DFT results

| Formula | Symmetry | Method | net magnetic moment μ [μ_B/atom] |
|---|---|---|---|
| AgSSbSe | F-43m, No. 216 | r²SCAN | 0.00 |
| O₃Rb₂Sn₂ | R-3m, No. 166 | r²SCAN | 0.00 |